Formula	System	Method	Remark	Initial-state O 1s binding energy relative to the average for oxygen in the defect-free film [eV]	Initial-state chemical shift of the O 1s XPS binding energy from the same atom's defect-free value [eV]
amorphous phase of In-Ga-Zn-O with 4:2:3 cation stoichiometry	O atom (bonded to 2 In and 2 Zn; 3.82 Å from the defect) at interstitial H (charge -1; as a hydroxyl; nearest metals In at 2.6 Å, In at 2.8 Å, Zn at 2.8 Å, In at 2.9 Å and Zn at 3.0 Å)	r2SCAN	not checked against measurements; a learned potential made the glass; it may ionize in a larger cell; metals trap two of the electrons, and in HSE06 such forms are almost never as stable as charge +1; without the cell's charged background, about 0.2 eV higher per unit of positive charge; with the core hole its sign may differ	-0.55	-0.02
low-density a-InGaZnO4 model with ρ = 5.53 g·cm⁻³	O atom (bonded to 4 In; to 3 In and 1 Ga without the defect; 2.97 Å from the defect) at interstitial H (charge -1; as H on metal; nearest metals In at 1.7 Å, Zn at 2.7 Å, In at 2.7 Å, Zn at 3.9 Å and Ga at 3.9 Å)	r2SCAN	not checked against measurements; a learned potential made the glass; usually not the lowest form at this charge; includes a lasting rearrangement of the glass; without the cell's charged background, about 0.2 eV higher per unit of positive charge; with the core hole its sign may differ	-0.26	0.14
In-Zn-O in the amorphous phase (In:Zn at. ratio 1:1)	O atom (bonded to 1 In and 3 Zn; 2.59 Å from the defect) at an O vacancy holding one H (charge +1; as H on metal; the missing O was bonded to 1 In and 3 Zn; nearest metals Zn at 1.7 Å, In at 2.2 Å, Zn at 2.4 Å, Zn at 2.5 Å and In at 3.3 Å)	r2SCAN	not checked against measurements; a learned potential made the glass; without the cell's charged background, about 0.2 eV higher per unit of positive charge; with the core hole its sign may differ	-0.14	0.25
amorphous phase of In-Ga-Zn-O with 1:3:2 cation stoichiometry	O atom (bonded to 1 In and 2 Ga; 2.89 Å from the defect) at interstitial H (charge -1; as H on metal; nearest metals Ga at 1.5 Å, Zn at 2.6 Å, Ga at 3.0 Å, Ga at 3.0 Å and Ga at 3.1 Å)	r2SCAN	not checked against measurements; a learned potential made the glass; usually not the lowest form at this charge; without the cell's charged background, about 0.2 eV higher per unit of positive charge; with the core hole its sign may differ	-0.14	-0.10